First-principles data

PBE gives Cu2PbO2 [#15] (biaxially strained by -1.5% in the (010) plane) (remark: doubtful) a hole mass (harmonic mean over directions) of 1.337 m_e.
MS2 gives cubic perovskite CaHfO3 (remark: doubtful) a hole mass (harmonic mean over directions) of 1.279 m_e.
AM05 gives SnGe3SeTe3 [#8] a hole mass (harmonic mean over directions) of 0.281 m_e.
LDA predicts that natrite (Na2CO3) (+3% biaxial strain in (001), no Poisson relaxation) (remark: doubtful) has a hole mass (harmonic mean over directions) of 3.249 m_e.
PBE+D3(BJ) predicts that InAl2P2As [#156] has a hole mass (harmonic mean over directions) of 0.220 m_e.
rev-vdW-DF2 predicts that MoSeTe [#164] (biaxially strained by -1.2% in the (0001) plane) has a hole mass (harmonic mean over directions) of 1.617 m_e, an energy relative to the unstrained cell of 3.965 meV/atom and a mean in-plane stress, positive in tension of -2.245 GPa.
PBEsol gives Ca4PSbO [#107] (biaxially strained by +0.8% in the (001) plane) a hole mass (harmonic mean over directions) of 0.329 m_e, an energy relative to the unstrained cell of 1.189 meV/atom and a mean in-plane stress, positive in tension of 1.016 GPa.
LDA predicts that CsH2PO4 [#11] (remark: doubtful) has a hole mass (harmonic mean over directions) of 5.138 m_e.
rev-vdW-DF2 predicts that h-BN [P63/mmc] (+2.4% biaxial strain in the (0001) plane, other dimensions held) (remark: doubtful) has a hole mass (harmonic mean over directions) of 0.964 m_e.
PBEsol predicts that In2AlPAs2 [#8] (pressure: 4 GPa) has a hole mass (harmonic mean over directions) of 0.132 m_e.
LDA gives CaVAsO6 [#8] (biaxially strained by -1% in the (001) plane) (remark: doubtful) a hole mass (harmonic mean over directions) of 5.756 m_e.
LDA (VWN) predicts that diamond (C) (biaxially strained by -1% in the (001) plane) has a hole mass (harmonic mean over directions) of 0.343 m_e. Experiment gives C (diamond, Fd-3m) a hole mass of 1.1 m_e (single crystal, 1e+16 carriers per cm³, 300 K, type IIb, p-type, optical).
PBE gives ordered Ge0.75Si0.25O2 [#3] (biaxially strained by +0.5% in the (001) plane) (remark: doubtful) a hole mass (harmonic mean over directions) of 0.922 m_e.
PBEsol+D3(BJ) predicts that Ga2AlAs3 [#44] (biaxially strained by -2% in the (001) plane) has a hole mass (harmonic mean over directions) of 0.149 m_e, an energy relative to the unstrained cell of 6.679 meV/atom and a mean in-plane stress, positive in tension of -2.432 GPa.
PBE predicts that YScGaN3 [#156] has a hole mass (harmonic mean over directions) of 0.669 m_e.
PBEsol gives Sc3Si2N3O4 [#119] a hole mass (harmonic mean over directions) of 1.072 m_e.